At the HSE06 level, PdTbC2 (space group Amm2, #38) (on the lattice of TbNiC2) shows a theoretical band gap of 0.00 eV. According to LDA, F (space group I4/m, #87) (at 8 GPa) has a theoretical band gap of 2.23 eV. At the PBEsol level, Al4Cu2Ti (space group R-3m, #166) shows a theoretical band gap of 0.00 eV. According to optB88-vdW, rock-salt HgSe (space group Fm-3m) (at 4.5 GPa) has a theoretical band gap of 0.00 eV. As measured, HgSe (F-43m) at ambient pressure has a band gap of 0.0 eV (zero-gap material). According to MN12-SX, CuAgCs2Br6 (space group I4/mmm, #139) has a theoretical band gap of 0.47 eV. According to PBEsol, In2AuTi3 (space group P4/mmm, #123) (on the lattice of Sc3AuIn2) has a theoretical band gap of 0.00 eV. According to r2SCAN+D3(BJ), C6H2B2Cl2Se4 (space group P-1, #2) has a theoretical band gap of 3.20 eV. At the r2SCAN level, Ba2PBr (space group R-3m, #166) shows a theoretical band gap of 1.51 eV.